DFT-PBE gives ordered Zr0.5Ti0.5Si (P21/m, monoclinic) a formation energy of -0.83 eV per atom. DFT-PBEsol gives anatase titanium dioxide (ε_[001] = +2.4%, uniaxial) a mean transverse strain of -0.710 %. DFT-PBE gives KLaCrO4 (Cmmm, orthorhombic) (spin polarization neglected) a density of states within about 0.4 eV of the Fermi level of 0.605 states/eV per atom and an energy relative to the ferromagnetic start of 481.6 meV per Cr atom. HSE03 predicts that Bi2RuFeO6 (C2/m) has a calculated band gap of 0.00 eV. DFT-PBEsol gives NaCl-type cupric oxide a bulk modulus of 206 GPa. DFT-r2SCAN predicts that defect chalcopyrite mercury gallium selenide ((001) plane strained biaxially by +2%) has a strain normal to the (001) plane of -2.322 %. DFT (LDA) gives Zn6WO8 (Fm-3m, cubic) (remark: doubtful) a longitudinal speed of sound in a polycrystal of 5.153 km/s, a transverse speed of sound in a polycrystal of 2.499 km/s and an elastic Debye temperature of 382.6 K. DFT-r2SCAN gives AgGaTe2 (silver gallium telluride) (R-3m, rhombohedral) a density of states within about 0.2 eV of the Fermi level of 0.478 states/eV per atom and a mean Fermi velocity of 7.033 10⁵ m/s. DFT-PBE predicts that rock-salt lithium chloride (Fm-3m, cubic) ((110) plane strained biaxially by +0.8%) has a mean electron effective mass of 0.47 electron masses. WC predicts that MgO (Fm-3m) (+2% uniaxial strain along [111]) has a hole mass (harmonic mean over directions) of 0.857 m_e. DFT (LDA) gives VSnS3Se (P3m1, trigonal) a spin polarisation near the Fermi level of 66.46 % and a largest spin moment on one atom of 1.034 μB. DFT-PBE gives Ge3N2O3 (Cmc21, orthorhombic) a mean electron effective mass of 0.17 electron masses. DFT-PBEsol gives In3AlO6 (R3) a volume of 11.6 Å³ per atom. PBE+D3(BJ) predicts that ordered W0.5Mo0.5S2 (R3m, rhombohedral) ((0001) plane strained biaxially by +3%) has a volume of 18.0 Å³ per atom. SCAN gives LaIn3 (Pm-3m, cubic) (remark: doubtful) a mean Fermi velocity of 6.308 10⁵ m/s. PET-OMat-S (machine-learned potential) gives MoSb2 (Pnnm, orthorhombic) a volume of 24.5 Å³ per atom. PET-MAD-S 1.6 (machine-learned potential) gives Ga6P5As (P-4m2) (-1% uniaxial strain along [100]) an energy relative to the unstrained cell of 0.862 meV/atom and a uniaxial stress, positive in tension of -1.308 GPa. MACE-MPA-0 (machine-learned potential) gives Pt5AgCu3Al3 (P2/m, monoclinic) ((100) plane strained biaxially by -1%) a volume of 14.1 Å³ per atom. DFT-PBEsol predicts that ordered Cd0.8Zn0.2Se0.2S0.8 (Cm, monoclinic) has a lattice constant a of 13.53 Å, a lattice constant b of 4.066 Å, a lattice constant c of 10.03 Å, a density of 4.993 g/cm³, a mean distance to the nearest neighbour of 2.453 Å and a β of the conventional cell of 119.4 °. MACE-MPA-0+D3(BJ) (machine-learned potential) predicts that Pb3Hf2TiO9 (Pm, monoclinic) has a formation energy of -2.69 eV per atom. GLLB-SC gives a 2D slab of InSe (indium monoselenide) (strained +2% along both in-plane axes) a calculated smallest direct gap of 2.071 eV. PBE+D3(BJ) gives CdI2-type tin diselenide a lattice constant a of 3.841 Å, a lattice constant c of 6.008 Å, a density of 5.984 g/cm³, a mean distance to the nearest neighbour of 2.731 Å and a shortest distance from Sn to another atom of 2.731 Å. As measured, it has a = 3.811 Å (CdI2 type (C6)) and a density of 6.01 g/cm³ (trigonal). r2SCAN+rVV10 predicts that YAl2N3 (P-3m1) has a calculated smallest direct gap of 1.782 eV. DFT-PBEsol gives Pb2TiReO6 (Fm-3m, cubic) a density of 10.05 g/cm³, a mean distance to the nearest neighbour of 2.136 Å, a lattice constant a of 7.894 Å and a mean distance from the Pb site to its 12 nearest neighbours of 2.791 Å.